DFT results

Formula, System, Theory, Remark, Result
"MgCp2 adsorbed on Si0.5Ge0.5(100)-(2×1), with one H on each dimer atom", 0.82 intact molecules per nm², r2SCAN+rVV10, not checked against measurements; one random arrangement of the alloy, adsorption energy (negative if bound) -0.50 eV
"NEt3 adsorbed on Ru(0001), with a full layer of H in fcc hollows", 0.99 intact molecules per nm², vdW-DF2, "not checked against measurements; at best metastable, as a reacted form is lower in r2SCAN+rVV10", adsorption energy (negative if bound) -0.51 eV
SiMe3(NHSiMe3) adsorbed on amorphous SiO2 with 4.1 OH per nm², "coverage 0.69 per nm², intact", ωB97M-V//r2SCAN+rVV10, "the same calculation in r2SCAN+rVV10 missed its lab check; one small patch, and a learned potential made the glass; the surface is metastable, as it has a lower form", adsorption energy (negative if bound) -0.99 eV
"AlCl₃ over hydroxylated h-La₂O₃(0001) (hexagonal, 10.0 OH per nm²)", 0.83 intact molecules per nm², r2SCAN+rVV10, "not checked against measurements; partly dissociated, with a bond stretched by over 18%; one of several forms of this termination; counts from the monomer, though the vapour can be largely dimers; the surface is metastable, as it has a lower form; a bond of the surface opens", adsorption energy (negative if bound) -4.06 eV
"2,2,6,6-tetramethyl-3,5-heptanedione (enol) adsorbed on Si(100)-(2×1), with one H on each dimer atom", 0.42 intact molecules per nm², r2SCAN+rVV10, "not checked against measurements; at best metastable, as a reacted form is lower in r2SCAN+rVV10", adsorption energy (negative if bound) -0.49 eV
PH₃ on clean Al(111), 0.91 intact molecules per nm², rev-vdW-DF2, the same calculation in r2SCAN+rVV10 missed its lab check, adsorption energy (negative if bound) -0.40 eV
SiH₃CH₃ adsorbed on Si-terminated t-MoSi₂(112), -, optB88-vdW//rev-vdW-DF2, the same calculation in rev-vdW-DF2 missed its lab check, "adsorption energy (negative if bound) -0.38 eV; formation energy (against CH4(g), SiH4(g) and H2(g)) -0.13 eV"
"Co(CO)3(NO) adsorbed on fluorinated monoclinic HfO2(-111), with 18.3 F per nm²", "coverage 0.76 per nm², intact", r2SCAN+rVV10, "not checked against measurements; the surface is metastable, as it has a lower form", adsorption energy (negative if bound) -0.59 eV
CH₃Cl adspecies on the Al termination of RuAl(100), -, r2SCAN+rVV10//rev-vdW-DF2, the same calculation in rev-vdW-DF2 missed its lab check, "adsorption energy (negative if bound) -0.40 eV; formation energy (against CH4(g), HCl(g) and H2(g)) 0.54 eV"
Al(CH3)I2 adsorbed on Cu(111), -, rev-vdW-DF2, this method missed its lab check, "adsorption energy (negative if bound) -2.24 eV; formation energy (against Al(s), CH4(g), HI(g) and H2(g)) -3.53 eV"
"SiH3(NMe2) adsorbed on hydroxylated monoclinic ZrO2(-111), with 4.5 bridging OH per nm²", 0.75 intact molecules per nm², RPBE-D3//r2SCAN+rVV10, not checked against measurements; a bond of the surface opens, adsorption energy (negative if bound) -1.43 eV
SiI₂ adspecies on the Si termination of Mo₃Si(110), -, RPBE//rev-vdW-DF2, "the same calculation in rev-vdW-DF2 missed its lab check; some starts fell apart, so it may be short-lived", "adsorption energy (negative if bound) -1.82 eV; formation energy (against HI(g), SiH4(g) and H2(g)) -1.84 eV"
GaMe3 adsorbed on amorphous Si3N4 with 4.3 NH2 and 4.3 NH per nm², "coverage 0.86 per nm², intact", r2SCAN+rVV10, "not checked against measurements; one small patch, and a learned potential made the glass; the surface is metastable, as it has a lower form", adsorption energy (negative if bound) -1.26 eV
clean alpha-phase Al₂O₃(0001) substrate after AlCl₃ adsorption, 0.73 intact molecules per nm², rev-vdW-DF2//r2SCAN+rVV10, "not checked against measurements; counts from the monomer, though the vapour can be largely dimers", adsorption energy (negative if bound) -5.29 eV
atomic H adsorbed on bare W(110), coverage 0.88 per nm², vdW-DF2, the same calculation in r2SCAN+rVV10 missed its lab check, adsorption energy (negative if bound) -2.95 eV; adsorption energy (against half a free H2 molecule) -0.50 eV
SiH3CH2CHCH2 adsorbed on Co/Si-terminated CoSi(100), -, r2SCAN+rVV10//rev-vdW-DF2, "the same calculation in rev-vdW-DF2 missed its lab check; some starts fell apart, so it may be short-lived; the slab's lower magnetic state isn't used", "adsorption energy (negative if bound) -2.53 eV; formation energy (against CH4(g), SiH4(g) and H2(g)) 0.88 eV"